Relaxed structures from a DFT study of interstitial Li at the As core of the Lomer edge dislocation in GaAs (F-43m)

They can include metastable forms and reference structures, such as a clean host or a free molecule. Learned potentials proposed many of the starting structures, and made any amorphous part.

The defect in the dipole's cell (As280Ga280Li, charge -3), relaxed in r2SCAN:
561
Lattice="19.9079 -20.1493 -2.0116 19.9108 20.1493 1.9971 0 0 16.0337" pbc="T T T"
Ga 19.97 -17.987 -0.007
As 22.065 -16.555 -0.008
As 18.14 -16.442 0.01
Ga 24.442 -12.288 -0.009
Ga 20.461 -12.23 -0.005
Ga 16.55 -12.143 -0.008
Ga 12.632 -11.983 -0.007
As 26.516 -10.899 -0.011
As 18.538 -10.75 -0.007
As 22.472 -10.8 -0.006
As 10.616 -10.675 -0.005
As 14.641 -10.678 -0.006
Ga 8.63 -6.674 -0.003
Ga 12.601 -6.674 -0.006
Ga 16.506 -6.561 -0.006
Ga 20.384 -6.471 -0.008
Ga 24.403 -6.464 -0.01
Ga 28.483 -6.415 -0.01
Ga 32.555 -6.416 -0.011
As 10.616 -5.364 -0.004
As 6.724 -5.222 -0.003
As 14.508 -5.224 -0.005
As 18.365 -5.036 -0.007
As 22.334 -5.026 -0.009
As 26.377 -4.981 -0.008
As 34.661 -4.986 -0.015
As 30.515 -4.921 -0.011
Ga 31.121 -1.32 -0.013
Ga 9.406 -1.239 -0.004
Ga 11.84 -1.241 -0.004
Ga 5.564 -0.82 -0.003
Ga 15.688 -0.821 -0.006
Ga 1.564 -0.731 -0.001
Ga 19.707 -0.736 -0.008
Ga 23.759 -0.682 -0.006
Ga 27.909 -0.651 -0.012
Li 33.742 -0.722 -0.012
Ga 37.334 -0.613 -0.016
As 19.547 -19.394 1.99
Ga 18.327 -15.057 2.014
Ga 22.269 -15.136 1.997
As 24.355 -13.74 1.995
As 20.357 -13.642 2.005
As 16.477 -13.516 1.998
Ga 18.539 -9.357 1.997
Ga 22.474 -9.356 1.998
Ga 26.508 -9.412 1.995
Ga 10.616 -9.333 1.999
Ga 14.63 -9.333 1.998
As 8.605 -8.016 2.001
As 12.626 -8.016 1.999
As 16.583 -7.931 1.998
As 20.48 -7.897 1.997
As 24.481 -7.928 1.995
As 28.506 -7.906 1.998
Ga 10.616 -4.031 2
Ga 6.841 -3.86 2.001
Ga 14.394 -3.862 1.999
Ga 18.174 -3.62 1.997
Ga 22.149 -3.59 1.994
Ga 26.239 -3.519 2.001
Ga 34.766 -3.522 1.994
Ga 30.516 -3.448 2.036
As 8.792 -2.513 1.999
As 12.442 -2.516 2.001
As 5.116 -2.212 2.001
As 16.118 -2.214 1.998
As 20.06 -2.143 1.996
As 24.074 -2.116 1.995
As 32.735 -2.084 2.02
As 36.958 -2.092 1.965
As 28.238 -2.045 2.017
Ga 8.194 1.909 2.002
Ga 13.055 1.907 1.999
Ga 4.069 2.105 2.005
Ga 17.184 2.101 1.996
Ga 21.2 2.15 1.997
Ga 25.105 2.211 1.978
Ga 36.027 2.275 1.98
Ga 32.276 2.631 1.96
Ga 28.779 2.699 2.013
As 10.624 3.099 2.001
As 6.255 3.468 2.002
As 14.996 3.465 1.998
As 19.102 3.585 2
As 23.056 3.664 1.994
As 26.752 3.944 2.002
As 34.292 3.923 1.992
As 30.551 4.257 1.991
Ga 8.607 7.709 2.001
Ga 12.636 7.71 2
Ga 16.71 7.858 2
Ga 20.688 7.915 1.995
Ga 24.59 8.012 1.996
Ga 28.512 8.164 1.993
As 10.62 9.228 2.001
As 14.635 9.248 2.001
As 18.677 9.347 1.996
As 22.604 9.404 1.996
As 26.504 9.47 1.994
Ga 24.636 13.59 1.995
Ga 16.734 13.69 1.998
Ga 20.754 13.685 1.997
As 18.803 15.13 1.998
As 22.777 15.115 1.995
Ga 19.942 -17.999 3.996
As 22.044 -16.563 3.998
As 18.083 -16.487 4.001
Ga 24.439 -12.289 4
Ga 20.46 -12.229 4.007
Ga 16.547 -12.141 4.001
Ga 12.631 -11.981 4.005
As 26.514 -10.902 3.998
As 22.471 -10.8 4.003
As 10.615 -10.673 4.005
As 14.639 -10.676 4.004
As 18.536 -10.75 4.002
Ga 8.63 -6.674 4.005
Ga 12.601 -6.674 4.003
Ga 16.506 -6.56 4.002
Ga 20.384 -6.47 4
Ga 24.4 -6.467 4
Ga 28.478 -6.42 4.013
Ga 32.564 -6.415 4.003
As 10.616 -5.364 4.004
As 6.724 -5.222 4.005
As 14.508 -5.224 4.003
As 18.365 -5.035 4.002
As 22.334 -5.025 3.998
As 26.375 -4.987 4.004
As 34.674 -4.989 3.999
As 30.51 -4.934 4.028
Ga 9.401 -1.238 4.004
Ga 11.836 -1.239 4.004
Ga 5.549 -0.82 4.005
Ga 15.688 -0.821 4.003
Ga 1.529 -0.732 4.004
Ga 19.705 -0.737 4
Ga 23.749 -0.697 4.001
Ga 33.211 -0.663 3.976
Ga 37.29 -0.686 3.98
Ga 27.792 -0.632 3.998
As 7.752 0.528 4.005
As 13.487 0.526 4.003
As 3.678 0.7 4.006
As 17.561 0.698 4
As 21.598 0.748 4.002
As 25.614 0.847 3.994
As 35.432 0.861 3.964
As 29.278 1.334 3.996
As 31.768 1.329 3.991
Ga 10.623 4.626 4.005
Ga 6.412 4.909 4.007
Ga 14.833 4.907 4.002
Ga 18.886 5.007 4.003
Ga 22.832 5.071 3.998
Ga 26.67 5.309 4.005
Ga 34.37 5.297 3.988
Ga 30.534 5.563 3.991
As 8.59 6.204 4.005
As 12.654 6.204 4.004
As 16.799 6.405 4.004
As 20.8 6.496 3.999
As 24.657 6.641 4.003
As 28.521 6.829 3.996
As 32.538 6.838 3.998
Ga 10.619 10.733 4.007
Ga 14.638 10.736 4.006
Ga 18.671 10.793 4
Ga 22.602 10.798 4
Ga 26.512 10.816 3.998
As 12.637 12.241 4.007
As 16.663 12.222 4.002
As 24.561 12.219 3.999
As 20.66 12.257 4
Ga 22.968 16.531 4
Ga 18.974 16.577 3.995
As 21.083 18.01 3.997
As 19.545 -19.397 6.003
Ga 18.304 -15.083 6.005
Ga 22.258 -15.142 6.002
As 20.341 -13.656 6.005
As 24.348 -13.744 6.002
As 16.476 -13.516 6.005
Ga 18.538 -9.355 6.005
Ga 22.474 -9.354 6.005
Ga 26.506 -9.416 6.004
Ga 10.615 -9.331 6.008
Ga 14.63 -9.33 6.007
As 8.605 -8.015 6.009
As 12.625 -8.015 6.007
As 16.583 -7.929 6.007
As 20.48 -7.896 6.005
As 24.481 -7.928 6.004
As 28.505 -7.914 6.01
Ga 10.617 -4.031 6.008
Ga 6.841 -3.86 6.009
Ga 14.393 -3.861 6.007
Ga 18.174 -3.62 6.006
Ga 22.149 -3.591 6.003
Ga 26.246 -3.521 6.005
Ga 34.808 -3.519 5.998
Ga 30.527 -3.387 6.006
As 8.792 -2.513 6.008
As 12.442 -2.515 6.008
As 5.117 -2.213 6.01
As 16.118 -2.214 6.007
As 20.06 -2.142 6.004
As 24.076 -2.12 6.007
As 36.976 -2.11 5.991
As 28.228 -2.013 6.003
As 32.824 -2.018 6.007
Ga 8.186 1.908 6.009
Ga 13.054 1.908 6.008
Ga 4.053 2.101 6.011
Ga 17.184 2.101 6.004
Ga 21.2 2.148 6.006
Ga 25.104 2.217 6
Ga 35.937 2.208 5.982
Ga 28.789 2.668 6.003
Ga 32.261 2.665 5.993
As 10.621 3.098 6.008
As 6.244 3.465 6.01
As 14.995 3.465 6.006
As 19.103 3.583 6.008
As 23.054 3.665 6.002
As 26.766 3.931 6.004
As 34.282 3.931 5.997
As 30.526 4.267 5.999
Ga 8.606 7.707 6.01
Ga 12.636 7.708 6.009
Ga 16.71 7.857 6.008
Ga 20.688 7.915 6.003
Ga 24.589 8.014 6.007
Ga 28.512 8.164 6
As 10.62 9.225 6.01
As 14.635 9.246 6.01
As 18.677 9.346 6.004
As 22.603 9.405 6.006
As 26.504 9.47 6.002
Ga 24.637 13.59 6.003
Ga 16.744 13.683 6.008
Ga 20.755 13.687 6.002
As 18.805 15.134 6.001
As 22.779 15.115 6.004
Ga 19.942 -17.999 8.01
As 22.043 -16.563 8.006
As 18.083 -16.486 8.01
Ga 24.437 -12.292 8.005
Ga 20.459 -12.23 8.003
Ga 16.547 -12.141 8.01
Ga 12.631 -11.981 8.01
As 26.512 -10.906 8.005
As 22.47 -10.801 8.006
As 10.615 -10.673 8.012
As 14.639 -10.676 8.01
As 18.536 -10.75 8.008
Ga 8.63 -6.674 8.014
Ga 12.601 -6.674 8.012
Ga 16.506 -6.56 8.011
Ga 20.384 -6.47 8.009
Ga 24.403 -6.465 8.007
Ga 28.492 -6.406 8.006
Ga 32.565 -6.407 8.005
As 10.616 -5.363 8.013
As 6.725 -5.222 8.014
As 14.508 -5.223 8.012
As 18.365 -5.035 8.011
As 22.335 -5.025 8.008
As 26.379 -4.983 8.01
As 34.676 -4.983 8.002
As 30.528 -4.896 8.006
Ga 9.4 -1.238 8.012
Ga 11.835 -1.238 8.012
Ga 5.547 -0.82 8.014
Ga 15.687 -0.821 8.011
Ga 1.529 -0.735 8.016
Ga 19.703 -0.737 8.009
Ga 23.747 -0.697 8.011
Ga 37.302 -0.695 8.001
Ga 27.791 -0.632 8.006
Ga 33.247 -0.63 8.004
As 7.75 0.527 8.014
As 13.487 0.526 8.012
As 3.675 0.699 8.016
As 17.56 0.698 8.009
As 21.597 0.748 8.011
As 25.612 0.847 8.006
As 35.435 0.845 8.003
As 29.278 1.332 8.008
As 31.768 1.334 8.002
Ga 10.621 4.624 8.013
Ga 6.407 4.907 8.014
Ga 14.833 4.907 8.011
Ga 18.887 5.006 8.012
Ga 22.833 5.071 8.007
Ga 26.676 5.301 8.008
Ga 34.373 5.298 8.003
Ga 30.527 5.563 8.005
As 8.587 6.201 8.013
As 12.654 6.202 8.012
As 16.799 6.404 8.012
As 20.801 6.495 8.007
As 24.662 6.635 8.009
As 28.518 6.832 8.006
As 32.535 6.834 8.004
Ga 10.621 10.731 8.015
Ga 14.64 10.735 8.014
Ga 18.674 10.791 8.01
Ga 22.6 10.801 8.008
Ga 26.513 10.815 8.007
As 12.64 12.24 8.017
As 16.667 12.219 8.012
As 24.561 12.219 8.007
As 20.659 12.26 8.008
Ga 22.97 16.531 8.008
Ga 18.992 16.564 8.008
As 21.085 18.009 8.007
As 19.547 -19.395 10.017
Ga 18.327 -15.057 9.997
Ga 22.268 -15.138 10.008
As 24.354 -13.741 10.009
As 20.357 -13.642 10.005
As 16.477 -13.516 10.012
Ga 18.539 -9.357 10.013
Ga 22.472 -9.358 10.011
Ga 26.506 -9.416 10.006
Ga 10.616 -9.333 10.017
Ga 14.631 -9.333 10.015
As 8.605 -8.017 10.018
As 12.626 -8.016 10.016
As 16.583 -7.931 10.014
As 20.48 -7.897 10.013
As 24.48 -7.93 10.009
As 28.505 -7.913 10.003
Ga 10.617 -4.031 10.017
Ga 6.841 -3.86 10.018
Ga 14.393 -3.861 10.016
Ga 18.174 -3.62 10.015
Ga 22.148 -3.591 10.012
Ga 26.246 -3.52 10.013
Ga 34.807 -3.519 10.006
Ga 30.527 -3.386 10.006
As 8.792 -2.513 10.017
As 12.442 -2.515 10.017
As 5.116 -2.212 10.019
As 16.118 -2.214 10.015
As 20.06 -2.142 10.013
As 24.075 -2.119 10.016
As 36.976 -2.11 10.01
As 28.228 -2.013 10.008
As 32.824 -2.018 10.002
Ga 8.185 1.908 10.018
Ga 13.054 1.907 10.016
Ga 4.053 2.101 10.021
Ga 17.184 2.101 10.013
Ga 21.2 2.148 10.016
Ga 25.103 2.217 10.013
Ga 35.937 2.209 10.024
Ga 28.789 2.668 10.015
Ga 32.261 2.665 10.012
As 10.62 3.097 10.017
As 6.244 3.465 10.018
As 14.995 3.464 10.015
As 19.102 3.584 10.017
As 23.054 3.666 10.012
As 26.766 3.931 10.012
As 34.282 3.931 10.008
As 30.526 4.267 10.011
Ga 8.607 7.706 10.016
Ga 12.637 7.707 10.017
Ga 16.711 7.856 10.016
Ga 20.689 7.913 10.012
Ga 24.589 8.014 10.01
Ga 28.513 8.163 10.012
As 10.621 9.223 10.017
As 14.637 9.245 10.018
As 18.68 9.344 10.013
As 22.603 9.406 10.012
As 26.504 9.469 10.012
Ga 24.637 13.59 10.011
Ga 16.745 13.685 10.015
Ga 20.757 13.684 10.014
As 18.809 15.131 10.015
As 22.779 15.116 10.012
Ga 19.97 -17.987 12.014
As 22.065 -16.555 12.013
As 18.14 -16.441 12.001
Ga 24.441 -12.289 12.014
Ga 20.461 -12.23 12.015
Ga 16.55 -12.143 12.018
Ga 12.632 -11.983 12.022
As 26.515 -10.902 12.012
As 18.537 -10.75 12.017
As 22.471 -10.801 12.016
As 10.616 -10.675 12.021
As 14.641 -10.678 12.019
Ga 8.631 -6.675 12.022
Ga 12.601 -6.675 12.02
Ga 16.506 -6.561 12.019
Ga 20.384 -6.471 12.017
Ga 24.399 -6.468 12.013
Ga 28.478 -6.419 12.001
Ga 32.564 -6.414 12.008
As 10.616 -5.364 12.021
As 6.725 -5.223 12.022
As 14.508 -5.224 12.019
As 18.365 -5.036 12.019
As 22.334 -5.025 12.016
As 26.374 -4.988 12.014
As 34.675 -4.989 12.005
As 30.511 -4.933 11.986
Ga 9.401 -1.238 12.021
Ga 11.836 -1.239 12.021
Ga 5.549 -0.82 12.024
Ga 15.687 -0.821 12.019
Ga 1.529 -0.733 12.028
Ga 19.704 -0.736 12.017
Ga 23.748 -0.696 12.02
Ga 33.214 -0.663 12.032
Ga 37.29 -0.686 12.022
Ga 27.791 -0.631 12.013
As 7.752 0.527 12.023
As 13.487 0.526 12.02
As 3.678 0.7 12.026
As 17.56 0.698 12.017
As 21.597 0.749 12.021
As 25.612 0.848 12.018
As 35.433 0.862 12.043
As 29.279 1.334 12.02
As 31.769 1.329 12.015
Ga 10.623 4.625 12.02
Ga 6.411 4.908 12.021
Ga 14.834 4.907 12.019
Ga 18.886 5.007 12.02
Ga 22.832 5.07 12.017
Ga 26.67 5.31 12.011
Ga 34.37 5.297 12.018
Ga 30.534 5.563 12.019
As 8.59 6.202 12.021
As 12.654 6.202 12.021
As 16.799 6.405 12.021
As 20.801 6.495 12.017
As 24.656 6.641 12.014
As 28.521 6.829 12.016
As 32.538 6.838 12.011
Ga 10.621 10.731 12.02
Ga 14.64 10.735 12.021
Ga 18.674 10.79 12.017
Ga 22.602 10.798 12.018
Ga 26.512 10.816 12.016
As 12.64 12.24 12.018
As 16.667 12.219 12.017
As 24.561 12.219 12.015
As 20.661 12.258 12.019
Ga 22.97 16.531 12.017
Ga 18.992 16.565 12.021
As 21.085 18.009 12.02
As 19.604 -19.383 14.02
Ga 18.327 -15.058 14.023
Ga 22.271 -15.135 14.019
As 24.357 -13.739 14.019
As 20.358 -13.643 14.022
As 16.478 -13.518 14.022
Ga 18.54 -9.357 14.022
Ga 22.474 -9.357 14.021
Ga 26.508 -9.412 14.016
Ga 10.616 -9.333 14.025
Ga 14.631 -9.334 14.023
As 8.605 -8.016 14.026
As 12.626 -8.017 14.024
As 16.583 -7.931 14.023
As 20.481 -7.897 14.022
As 24.481 -7.928 14.02
As 28.506 -7.906 14.014
Ga 10.617 -4.031 14.025
Ga 6.841 -3.86 14.026
Ga 14.394 -3.862 14.024
Ga 18.174 -3.621 14.023
Ga 22.149 -3.59 14.021
Ga 26.239 -3.519 14.017
Ga 34.768 -3.521 14.009
Ga 30.517 -3.444 13.978
As 8.793 -2.513 14.025
As 12.443 -2.517 14.024
As 5.117 -2.213 14.028
As 16.118 -2.214 14.024
As 20.06 -2.144 14.021
As 24.073 -2.115 14.027
As 32.738 -2.082 13.988
As 36.959 -2.093 14.036
As 28.236 -2.044 13.993
Ga 8.194 1.909 14.026
Ga 13.055 1.907 14.024
Ga 4.069 2.105 14.027
Ga 17.184 2.101 14.022
Ga 21.2 2.15 14.025
Ga 25.104 2.211 14.034
Ga 36.028 2.275 14.027
Ga 32.276 2.631 14.046
Ga 28.779 2.699 14.003
As 10.624 3.099 14.025
As 6.254 3.467 14.026
As 14.996 3.465 14.024
As 19.102 3.585 14.025
As 23.056 3.664 14.021
As 26.752 3.944 14.013
As 34.292 3.923 14.013
As 30.551 4.257 14.019
Ga 8.607 7.708 14.025
Ga 12.636 7.708 14.025
Ga 16.71 7.857 14.025
Ga 20.688 7.915 14.021
Ga 24.59 8.012 14.021
Ga 28.512 8.164 14.02
As 10.62 9.225 14.025
As 14.635 9.246 14.026
As 18.677 9.347 14.022
As 22.604 9.404 14.021
As 26.504 9.47 14.02
Ga 24.637 13.59 14.02
Ga 16.744 13.683 14.021
Ga 20.755 13.686 14.024
As 18.806 15.133 14.028
As 22.779 15.115 14.021
As 7.761 0.529 16.031
As 13.488 0.526 16.029
As 3.7 0.703 16.033
As 17.562 0.698 16.025
As 21.599 0.749 16.028
As 25.641 0.837 16.023
As 35.559 0.993 16.02
As 31.77 1.247 16.02
As 29.268 1.405 16.025
Ga 10.623 4.626 16.03
Ga 6.414 4.91 16.031
Ga 14.833 4.907 16.028
Ga 18.886 5.007 16.029
Ga 22.832 5.071 16.024
Ga 26.675 5.305 16.024
Ga 34.374 5.291 16.02
Ga 30.531 5.559 16.022
As 8.591 6.204 16.03
As 12.654 6.204 16.029
As 16.799 6.405 16.029
As 20.801 6.496 16.025
As 24.66 6.637 16.025
As 28.522 6.829 16.023
As 32.538 6.832 16.021
Ga 10.619 10.733 16.028
Ga 14.638 10.736 16.029
Ga 18.67 10.793 16.026
Ga 22.601 10.798 16.026
Ga 26.512 10.816 16.024
As 12.637 12.241 16.027
As 16.663 12.222 16.028
As 24.561 12.219 16.024
As 20.66 12.257 16.027
Ga 22.968 16.531 16.025
Ga 18.975 16.576 16.034
As 21.083 18.01 16.029
